According to HSE06, SrCaO2 (P-3m1) (P-3m1 order with 12% unlike pairs) has a volume per atom of 15.3 Å³/atom.
According to RPA@r2SCAN, Al2CdNi3 (P4/mmm) has a formation energy of -0.43 eV atom⁻¹.
According to r2SCAN, MgAgAs-type PtTiGe has an electron effective mass of 0.57 m₀.
At the HSE06 level, V2Mg3O8 (R-3m) shows an a-axis length of 5.571 angstrom, a c-axis length of 16.15 angstrom, a density of 3.476 g/cm³ and a mean nearest-neighbour distance of 1.765 angstrom. Measurements on V2Mg3O8 (orthorhombic, Cmce) find a density of 3.473 g/cm³ (calculated crystallographic density).
According to PBEsol+D3(BJ), AgCuBi2O2S2 (P-4m2) has a theoretical band gap of 0.38 eV.
At the PBEsol level, GaScBr6 (Fm-3m) shows a formation energy of -1.16 eV atom⁻¹.
According to PBEsol, V2Si (I4/mcm) (cell parameters taken from Ta2Si) has a density of states within about 0.2 eV of the Fermi energy of 1.217 states/eV per atom.
At the PBEsol level, NaRb2P (P63/mmc) (remark: doubtful) shows a directionally averaged hole effective mass (harmonic mean) of 1.050 m₀.
According to WC, AlFeSrSe4 (P4/nbm) (at a pressure of 3 GPa) has a volume per atom of 23.7 Å³/atom.
At the r2SCAN+D3(BJ) level, Se2S (P1) shows a theoretical band gap of 1.44 eV.
According to PBEsol+DMFT, Ti4Ge3O (Cmmm) has a theoretical band gap of 0.00 eV.
According to HSE06+D3, C7H9NO2Se (P1) has a longest N–neighbour distance in the first coordination sphere of 1.026 angstrom.
According to vdW-DF-cx, AgIn5 (Cmmm) (remark: doubtful: it includes the strain energy of another functional's geometry) has a formation energy of 0.04 eV atom⁻¹.
According to PBEsol, CdRb2SiTe4 (I-42m) has a volume per atom of 33.9 Å³/atom.
At the HSE06 level, ZnAg3KC6N6 (P312) (cell parameters taken from KAg3CdC6N6) shows a mean nearest-neighbour distance of 1.508 angstrom and an average nearest-neighbor distance at the 6-coordinate Zn site of 2.249 angstrom.
According to EAM (force field), Ni5Pd4CoFe (Cm) (biaxial ε∥ = -3%, (001) plane) has a volume per atom of 12.3 Å³/atom.
According to GFN1-xTB (tight binding), 2H-WS2 (P63/mmc) (remark: doubtful: it relaxed to a cell whose proportions differ from the given one's by over 8%) has a G_Hill of 36.85 GPa, a polycrystalline Young's modulus (Hill) of 92.58 GPa, a stiffness matrix element C11 of 204.7 GPa, a stiffness matrix element C12 of 39.99 GPa and a stiffness matrix element C13 of 15.18 GPa. As measured, WS2 (P63/mmc) has a Young's modulus of 302.4 GPa (monolayer).
According to r2SCAN+D3(BJ), ordered Hf0.25Zr0.75S0.25Te1.75 (P3m1) (biaxial ε∥ = -1.6%, (0001) plane) has a theoretical band gap of 0.00 eV.
According to PBEsol, AlCuSe2 (P63/mmc) has a strong-absorption onset (α = 10 μm⁻¹) of 2.333 eV, a R at 589 nm of 30.70 %, a refractive index at 589 nm of 3.459, a k (589 nm) of 0.291, a refractive index at 193 nm of 1.932 and a k (193 nm) of 2.295. Measurements on AlCuSe2 (chalcopyrite, I-42d) find a refractive index of 2.6.
According to AM05, Hg4Y2Ba (Immm) has a density of states within about 0.2 eV of the Fermi energy of 0.777 states/eV per atom.
According to PBEsol+SOC, AuSbAs (P213) has a density of states within about 0.4 eV of the Fermi energy of 0.399 states/eV per atom.
According to r2SCAN, Cs4Tl4Te4SeS (P-1) has a longest S–neighbour distance in the first coordination sphere of 2.644 angstrom.
According to SCAN, CsAlAsH (P3m1) (+1.6% biaxial strain in the (0001) plane) has a volume per atom of 25.2 Å³/atom.
At the PBEsol level, SrCa3Mg4 (P4/mmm) shows a stiffness matrix element C33 of 34.07 GPa, a stiffness matrix element C44 of 23.84 GPa, a VRH Poisson's ratio of 0.254, a polycrystalline longitudinal elastic wave velocity vl of 4.689 km s⁻¹, a polycrystalline transverse sound velocity of 2.692 km s⁻¹ and a θD from elastic constants of 281.9 K.